{"compound": "cubic rocksalt (B1) AlN with 16.7% dysprosium substitution on the cation sublattice", "system": "cell and ions relaxed to zero stress, single Al40Dy8N48 SQS cell", "method": "HSE06 on r2SCAN+rVV10 geometries", "remark": "this method missed its lab check; 4f levels left out", "computed band gap (counting any defect levels) [eV]": 3.17}